{"formula": "Na2TlInS4", "sg": "P2/m", "xc": "r2SCAN", "formation energy [eV per atom]": -0.89}